DFT results

With DFT (PBEsol), we obtain for a Ge(Si) center in NSi3Zr5 (space group No. 193) (substitution level 1/12) an energy of substitution of 0.01 eV.

With r2SCAN meta-GGA, we obtain for an In(Au) center (next to 6 Sb) in Au4GeSb3 (space group No. 221) (substitution level 1/16) a density of states within about 0.4 eV of the Fermi energy of 0.409 states/eV per atom.

Calculations on scandium bismuth selenide (Sc4BiSe3) (space group No. 139) with DFT-LDA yield a calculated E_gap of 0.00 eV.

With HSE06 hybrid DFT, we obtain for the (101) surface of LaSc2In3 (space group P4/mmm) (10.3 Å film) a WF of 3.48 eV.

Calculations on Ni4InSn6 (space group I-42m) with r2SCAN meta-GGA yield a calculated E_gap of 0.00 eV.

Calculations on a neutral vanadium-on-Mn antisite in vanadium chromium manganese germanide (VCrMnGe) (space group No. 216) (32 atoms/cell) with r2SCAN+rVV10 (remark: doubtful) yield a density of states within about 0.4 eV of the Fermi energy of 0.483 states/eV per atom, a spin polarization around the Fermi energy of -81.65 %, a net spin magnetic moment per cell of 18 μ_B and a highest spin moment of any atom of 1.963 μ_B.

Calculations on Cu3Si (space group Pm-3m) with r2SCAN meta-GGA yield an E_f of -0.04 eV/atom. In experiments on Cu3Si (phase not stated), the formation enthalpy is -13.6 kJ/mol.

With rMGGAC, we obtain for an ultrathin sheet of Au2BrI (remark: doubtful) an electron affinity (EA) of 2.72 eV.

With r2SCAN meta-GGA, we obtain for Cd6Mg4S3SeTe6 (space group No. 5) a m_e* of 0.18 m₀.

Calculations on a Hg(Zn) center in Cu2SSiTe3Zn (space group No. 8) (substitution level 1/4) with N12 yield an energy of substitution of 0.62 eV.

Calculations on a neutral Rh vacancy (next to 10 Rh and 2 Ru) in Ru5Rh7 (space group P2/m) (24-atom cell) with vdW-DF yield a density of states within about 0.4 eV of the Fermi energy of 1.169 states/eV per atom.

Calculations on the (100) surface of Cu2GaInSe2Te2 (space group No. 5) (5.9 Å thick) with PBEsol+D3 yield a calculated E_gap of 1.00 eV.

With SevenNet-l3i5 (machine-learned potential), we obtain for the (110) surface of intermetallic RuFe2Al3 (space group No. 123) (8.2 Å thick) a surface energy σ of 1.93 J/m^2.

Calculations on the (001) surface of intermetallic Mg4In3Ga2 (space group No. 12) (8.9 Å thick) with r2SCAN meta-GGA yield a surface energy σ of 0.62 J/m^2.

With PBE0-1/3, we obtain for a H(N) center in Al6C3N2 (space group No. 166) (substitution level 1/8) a calculated largest gap near E_F of 2.406 eV and a calculated highest occupied to lowest unoccupied eigenvalue gap of 2.406 eV.

With r2SCAN meta-GGA, we obtain for the (101) surface of Hf4NiSn (space group P4/mcc) (4.2 Å film) a density of states within about 0.2 eV of the Fermi energy of 0.835 states/eV per atom.

Calculations on calcium vanadium oxide (CaVO2) (space group No. 12) with HISS yield a calculated largest gap near E_F of 4.030 eV, a calculated highest occupied to lowest unoccupied eigenvalue gap of 4.030 eV and a highest spin moment of any atom of 2.435 μ_B.

With HISS, we obtain for the (110) surface of Ag9Cu (space group C2/m) (11.2 Å film) a density of states within about 0.2 eV of the Fermi energy of 0.246 states/eV per atom.

With rVV10, we obtain for a neutral O vacancy (1-fold site) in NiRe2O8 (space group P-3m1) (33-atom cell, from the pure elements) a ΔE_f of 3.75 eV.

With N12-SX, we obtain for the (010) surface of Ag2O6TeZn2 (space group No. 12) (13.8 Å thick) a calculated E_gap of 2.19 eV.

Calculations on the (110) surface of low-cristobalite AlPO4 (space group C2221) (5.1 Å film) with r2SCAN meta-GGA yield an IP of 8.81 eV.

With MACE-MPA-0 (machine-learned potential), we obtain for a V(Te)⁰ center in Cu3NbSe3Te (space group No. 160) (vs. pure elements, 32 atoms/cell) a ΔE_f of 2.80 eV.

Calculations on a sheet of SnHgSe2 (space group R3m) (1 layer) with HISS (remark: doubtful) yield an IP of 5.28 eV.

Calculations on a Si(Ag)⁰ center in barium magnesium silver silicide (BaMg2AgSi) (space group No. 107) (vs. pure elements, 25 atoms/cell) with MACE-MPA-0 (machine-learned potential) yield a ΔE_f of -0.15 eV.

With DFT (PBEsol), we obtain for the (100) surface of In4GaP2As3 (space group C2) (14.0 Å film) an IP of 4.56 eV.

With DFT (PBEsol), we obtain for the (100) surface of titanium carbide (Ti3C) (space group No. 71) (9.1 Å thick) a WF of 3.24 eV.

With MACE-MPA-0 (machine-learned potential), we obtain for intermetallic MnFe2Co2 (space group No. 69) (remark: without LO-TO splitting) a maximum zone-center phonon frequency (no LO-TO splitting) of 252 1/cm.

Calculations on the (001) surface of orthorhombic NiO3Y perovskite (5.1 Å thick) with DFT-LDA (remark: doubtful: it includes the strain energy of another functional's geometry) yield a surface energy σ of 1.67 J/m^2.

With r2SCAN meta-GGA, we obtain for a V(Ti)⁰ center (8-fold site) in titanium tantalum silicide (Ti5Ta5Si6) (space group No. 38) (32 atoms/cell) an average outward displacement of the defect's nearest neighbors of -0.065 angstrom and a largest displacement of a host atom of 0.149 angstrom.

With SevenNet-l3i5 (machine-learned potential), we obtain for CsIO6Ti (space group No. 149) a K_0 of 49 GPa.

With SevenNet-l3i5 (machine-learned potential), we obtain for intermetallic BaNi3Ga2 (space group No. 2) (remark: doubtful) an E_f of -0.33 eV/atom.

Calculations on cesium rubidium palladium sulfide (CsRbPdS2) (space group No. 44) with DFT (PBEsol) yield a speed of sound (shear waves, polycrystal) of 1.821 km s⁻¹ and a Debye temperature from elastic constants of 202.2 K.